Calculated properties

At the r2SCAN+rVV10 level, a surface Pt atom (bonded to H and 9 Pt; level with the adsorbate-free surface's top heavy atom; one of 6 alike) beside reacted B2H6 (split into B2H3 (on Pt) and 3 × H (on Pt)) on pristine platinum (111) substrate (coverage 0.94 × 10¹⁴ cm⁻²) (remark: other products may be lower) shows a d(Pt–H) of 1.83 Å, a minimum bond distance r_min(Pt–Pt) of 2.71 Å and a longest Pt–Pt bond length of 2.85 Å.